Simulation summary

When Ca2PI (R-3m) is calculated with r²SCAN, the net magnetic moment μ is 0.00 Bohr magnetons per atom.
When BaHg2ZnS4 (I222) is calculated with r²SCAN+rVV10, the net magnetic moment μ is 0.00 Bohr magnetons per atom.